DFT results

| compound | space group | theory | remark | energy of mixing from ZrRuGe and ZrPtGe in the Pnma structure [meV/atom] |
|---|---|---|---|---|
| PtRuZr<sub>2</sub>Ge<sub>2</sub> | Pmc2<sub>1</sub> | MS-PBEl | doubtful: it includes the strain energy of another functional's geometry | 1.939 |